When Pd<sub>3</sub>As<sub>2</sub> (Ibam, No. 72) is calculated with r²SCAN, the formation energy is -0.4 eV/atom.
We ran r²SCAN on Ni<sub>5</sub>Ag<sub>3</sub>ZnIn<sub>9</sub>Sn<sub>2</sub> (P3m1, No. 156) and found that its volume per atom is 19 Å3/atom.